unsupported (-201) thin film of β-phase (C2/m) Ga2O3 with a thickness of 6 cation layers, indexed on a 12.2 × 3.0 × 5.8 Å cell, 2×1 cell, with 1 × (3 O replaced by 2 N) on each face per 45 Å² cell by one-shot HSE06 on r2SCAN+rVV10 orbitals and geometries (remark: not checked against measurements) => surface energy (mean of both faces, relative to the crystal and free NH3 and H2O at 0 K) 2.1 J/m2, energy relative to the bulk β (C2/m) phase and free NH3 and H2O at 0 K 492.5 meV per cation, energy change from the bare film (per 3 O replaced by 2 N, taking up NH3 and giving off H2O, negative if favorable) 3.262 eV, change in ionisation energy from the bare film (from the bulk band edge, mean of both faces) -0.78 eV
a free-standing (-111) film of 5 cation layers cut from monoclinic (P21/c) HfO2, with 1 HCl taken up on each face per 44 Å² cell by PBEsol on r2SCAN+rVV10 geometries (remark: not checked against measurements) => surface energy (mean of both faces, relative to the crystal and free HCl at 0 K) 0.5 J/m2, energy relative to the bulk monoclinic (P21/c) phase and free HCl at 0 K 130.3 meV per cation, energy change from the bare film (per HCl taken up, negative if favorable) -1.901 eV
unsupported 8-cation-layer Hf0.5Zr0.5O2 (-111) slab cleaved from the monoclinic P21/c phase, lateral cell dimensions optimized, areas counted as cut, Hf and Zr on alternating atomic planes, nothing adsorbed by one-shot HSE06 on r2SCAN+rVV10 orbitals and geometries (remark: not checked against measurements) => surface energy (mean of both faces) 1.1 J/m2, energy relative to the bulk monoclinic (P21/c) phase 183.0 meV per cation
Ni2Al3 [P-3m1], (10-11) surface, outer planes as cut: Al/Al2/Ni/Ni at depths of 0.0/0.1/1.4/1.5 Å, axes: 4.0 × 4.0 × 4.9 Å by r2SCAN+rVV10//rev-vdW-DF2 (remark: not checked against measurements) => surface energy (at mid-range chemical potentials) 1.7 J/m2
a free-standing (100) film of 2 cation layers cut from cubic (Fm-3m) ZrO2, bare, held to its symmetry by r2SCAN on r2SCAN+rVV10 geometries (remark: not checked against measurements; keeps its phase only while its symmetry is held) => surface energy (mean of both faces) 2.8 J/m2, energy relative to the bulk monoclinic (P21/c) phase 2453.7 meV per cation, magnitude of the difference between its faces' vacuum levels 0.00 eV
Rh (elemental rhodium) [Fm-3m, no. 225], (557) face, non-reconstructed, misoriented from the (111) plane by RPBE on rescaled PBEsol geometries (remark: not checked against measurements) => surface energy 2.0 J/m2